Crystal  Case  Theory  Remark  Hf(film)–Ru(electrode) contacts per unit interface area [per nm²]  Shortest Hf(film)–Ru(electrode) distance [Å]  Average contact length d_avg from hafnium in the film to ruthenium in the electrode [Å]
a shorted capacitor of polar (Pca21) Hf0.5Zr0.5O2 (111) between Ru(0001) electrodes  6 cation planes thick, ordered alloy, hcp Ru strained to fit the film, abrupt single-domain model, polarization counted from cubic fluorite, with 1/2 O removed for each outermost cation at its top interface, polarized toward the top interface, at the interface that the polarization points away from  r²SCAN+rVV10  not checked against measurements  15.5  2.99  3.42